DFT results

[r2SCAN+rVV10] In/Nb-substituted SrZrO3 in the perovskite structure (1 Zr-site In and 1 Zr-site Nb per 8 f.u.), most stable configuration found, cell and ions fully relaxed, P-1 symmetry (remark: not checked against measurements): VBM O fraction = 0.86, VBM In fraction = 0.10, normalized projection of the CBM onto Nb atoms = 0.55, normalized projection of the CBM onto Zr atoms = 0.30, normalized projection of the CBM onto O atoms = 0.12
[r2SCAN+rVV10] Sc/Nb-substituted BaTiO3 in the perovskite structure (1 Ti-site Sc and 1 Ti-site Nb per 8 f.u.), lowest-energy configuration in the search, zero-stress geometry, symmetry Cm (remark: not checked against measurements): VBM O fraction = 0.99, normalized projection of the CBM onto Ti atoms = 0.68, normalized projection of the CBM onto Nb atoms = 0.21, normalized projection of the CBM onto O atoms = 0.09
[r2SCAN+rVV10] RP-phase Sr5Ti4O13 with 2 Zr_Ti per 2 f.u., lowest arrangement found, stress-free, space group Cc (remark: not checked against measurements): VBM O fraction = 0.96, normalized projection of the CBM onto Ti atoms = 0.95
[r2SCAN+rVV10] RP-phase Sr5Ti4O13 with 4 Ba_Sr per 2 f.u., lowest-energy ordering among those sampled, stress-free cell, SG Fmm2 (remark: not checked against measurements): VBM O fraction = 0.99, normalized projection of the CBM onto Ti atoms = 0.95
[r2SCAN+rVV10] rutile-phase TiO2 containing 2 Ga and 1 W in place of Ti atoms per 16 formula units, lowest-energy ordering among those sampled, stress-free cell, SG Fmm2 (remark: not checked against measurements): VBM O fraction = 0.98, normalized projection of the CBM onto Ti atoms = 0.94, normalized projection of the CBM onto O atoms = 0.05
[r2SCAN+rVV10] Zn/Ta-substituted SrZrO3 in the perovskite structure (1 Zr-site Zn and 2 Zr-site Ta per 8 f.u.), most stable configuration found, cell and ions fully relaxed, P-1 symmetry (remark: not checked against measurements): VBM O fraction = 0.72, VBM Zn fraction = 0.24, normalized projection of the CBM onto Zr atoms = 0.46, normalized projection of the CBM onto Ta atoms = 0.42, normalized projection of the CBM onto O atoms = 0.07, normalized projection of the CBM onto Sr atoms = 0.05
[r2SCAN+rVV10] Mg/W-substituted BaTiO3 in the perovskite structure (1 Ti-site Mg and 1 Ti-site W per 8 f.u.), lowest-energy configuration in the search, zero-stress geometry, symmetry Cm (remark: not checked against measurements): VBM O fraction = 0.98, normalized projection of the CBM onto Ti atoms = 0.55, normalized projection of the CBM onto W atoms = 0.30, normalized projection of the CBM onto O atoms = 0.14